Hf2Mo intermetallic in Cmcm, No. 63; LDA; average DOS within approximately ±0.2 eV of the Fermi level: 1.144 states/eV per atom
AgCuIn4 intermetallic in P4/mmm, No. 123; r2SCAN; average DOS within approximately ±0.2 eV of the Fermi level: 0.334 states/eV per atom
ScIn3 in I4/mmm; HSE06; average DOS within approximately ±0.2 eV of the Fermi level: 0.454 states/eV per atom; average Fermi velocity: 8.370 10⁵ m/s
barium strontium zinc silicide (BaSrZn2Si2) in P-3m1, No. 164; SG4; average DOS within approximately ±0.2 eV of the Fermi level: 0.285 states/eV per atom
Fr2WOCl5 in I4mm, No. 107, at 2 GPa; HSE06; average DOS within approximately ±0.2 eV of the Fermi level: 0.419 states/eV per atom
CaHfPt2Sn intermetallic in I-4m2, No. 119; HISS; average DOS within approximately ±0.2 eV of the Fermi level: 0.495 states/eV per atom
PbGeP2 in I-42d, No. 122, on the lattice of CdGeP2; r²SCAN-L; average DOS within approximately ±0.2 eV of the Fermi level: 0.240 states/eV per atom
Co2HfGa intermetallic in P4/mmm, No. 123, +3% biaxial strain in the (001) plane; WC; average DOS within approximately ±0.2 eV of the Fermi level: 0.643 states/eV per atom; average Fermi velocity: 2.981 10⁵ m/s; electron spin polarization in an energy window around EF: 28.48 %; maximum local spin moment: 0.314 Bohr magnetons
MgPtZn intermetallic in Amm2, No. 38; OFR2; average DOS within approximately ±0.2 eV of the Fermi level: 0.278 states/eV per atom
Sc6Al2NO in Fm-3m, No. 225; WC; average DOS within approximately ±0.2 eV of the Fermi level: 0.529 states/eV per atom
BaAgSiGe2 in I4mm, No. 107; LDA; average DOS within approximately ±0.2 eV of the Fermi level: 0.224 states/eV per atom
lanthanum gallium aluminum germanide (La2GaAl2Ge) in P-6m2, No. 187, +1% biaxial strain in the (0001) plane, other dimensions held; r²SCAN+SOC; average DOS within approximately ±0.2 eV of the Fermi level: 0.407 states/eV per atom
Hf2MoIn intermetallic in P4/mmm, No. 123, at 6 GPa; SCAN; average DOS within approximately ±0.2 eV of the Fermi level: 0.485 states/eV per atom; average Fermi velocity: 4.639 10⁵ m/s
zirconium indium nitride (Zr2InN) in P63/mmc, No. 194, -1% biaxial strain in the (11-20) plane; r²SCAN+SOC; average DOS within approximately ±0.2 eV of the Fermi level: 0.398 states/eV per atom
NbW intermetallic in P4/nmm, No. 129; HSE12s; average DOS within approximately ±0.2 eV of the Fermi level: 0.537 states/eV per atom; average Fermi velocity: 8.260 10⁵ m/s
Au2NiIn intermetallic in I-4m2, No. 119; PBEsol; average DOS within approximately ±0.2 eV of the Fermi level: 0.480 states/eV per atom; average Fermi velocity: 6.646 10⁵ m/s; shear modulus (VRH average): 27.57 GPa; Young's modulus E in the Hill approximation: 78.09 GPa; elastic stiffness coefficient c11: 174.2 GPa; elastic stiffness coefficient c12: 152.7 GPa
Rb2WOCl5 in I4mm, No. 107, +0.75% uniaxial strain along [001]; BLYP; average DOS within approximately ±0.2 eV of the Fermi level: 0.443 states/eV per atom
CoCuAl2 intermetallic in Imm2, No. 44; LDA; average DOS within approximately ±0.2 eV of the Fermi level: 0.341 states/eV per atom; average Fermi velocity: 4.962 10⁵ m/s
Hf2Se3Te in P3m1; LDA; average DOS within approximately ±0.2 eV of the Fermi level: 0.200 states/eV per atom
3R-TaS2 in R3m; optB88-vdW; average DOS within approximately ±0.2 eV of the Fermi level: 0.812 states/eV per atom; average Fermi velocity: 2.484 10⁵ m/s
hexagonal Pd2Ge in P-62m, -3% biaxial strain in the (0001) plane, other dimensions held; PBEsol; average DOS within approximately ±0.2 eV of the Fermi level: 0.200 states/eV per atom; strain energy: 35.89 meV per atom; mean in-plane stress (negative in compression): -14.31 GPa
Mn3FeAl4 in P4/mmm; HSE06 (remark: doubtful: it relaxed to a cell whose proportions differ from the given one's by over 8%); average DOS within approximately ±0.2 eV of the Fermi level: 0.309 states/eV per atom; electron spin polarization in an energy window around EF: -40.78 %; maximum local spin moment: 4.136 Bohr magnetons
Ta4Au intermetallic in I4/m, No. 87; PBEsol; average DOS within approximately ±0.2 eV of the Fermi level: 0.854 states/eV per atom; shear modulus (VRH average): 66.10 GPa; Young's modulus E in the Hill approximation: 179.4 GPa; elastic stiffness coefficient c11: 295.0 GPa; elastic stiffness coefficient c12: 140.8 GPa; elastic stiffness coefficient c13: 187.7 GPa
YV2Ga2 in I4/mmm; LDA; average DOS within approximately ±0.2 eV of the Fermi level: 0.993 states/eV per atom
AlZn3 intermetallic in Pm-3m, No. 221, on the lattice of AlPd3; rMS-RPBEl; average DOS within approximately ±0.2 eV of the Fermi level: 0.287 states/eV per atom; average Fermi velocity: 13.66 10⁵ m/s
tantalum indium sulfide (TaInS2) in P-6m2, No. 187, +2.4% uniaxial strain along [0001], other dimensions held; TM; average DOS within approximately ±0.2 eV of the Fermi level: 0.359 states/eV per atom; average Fermi velocity: 5.248 10⁵ m/s; uniaxial stress σ (positive in tension): 3.050 GPa
calcium silver gallium silicide (CaAgGa2Si) in Imm2, No. 44, on the lattice of CaCuGa2Si; PBEsol; average DOS within approximately ±0.2 eV of the Fermi level: 0.188 states/eV per atom; intraband plasma frequency ωp (isotropic average): 4.770 eV; product of resistivity and electron mean free path, averaged over directions: 20.25 10⁻¹⁶ Ω m²
LaY5Al4 intermetallic in P4/mmm, No. 123; HSE06; average DOS within approximately ±0.2 eV of the Fermi level: 0.492 states/eV per atom
TaRh in P21/m; PBEsol; average DOS within approximately ±0.2 eV of the Fermi level: 0.680 states/eV per atom; average Fermi velocity: 4.571 10⁵ m/s; shear modulus (VRH average): 87.17 GPa; Young's modulus E in the Hill approximation: 234.4 GPa; intraband plasma frequency ωp (isotropic average): 5.453 eV; product of resistivity and electron mean free path, averaged over directions: 9.195 10⁻¹⁶ Ω m²
Sr2CuZn intermetallic in R3m, No. 160, +3.6% uniaxial strain along [11-20]; HSEsol; average DOS within approximately ±0.2 eV of the Fermi level: 0.596 states/eV per atom; average Fermi velocity: 5.672 10⁵ m/s
magnesium lanthanum zinc germanide (MgLaZn2Ge2) in P-3m1, No. 164; WC; average DOS within approximately ±0.2 eV of the Fermi level: 0.331 states/eV per atom
EuAgSeF in P4/nmm, No. 129; LDA (VWN); average DOS within approximately ±0.2 eV of the Fermi level: 2.582 states/eV per atom; electron spin polarization in an energy window around EF: 98.72 %; maximum local spin moment: 6.740 Bohr magnetons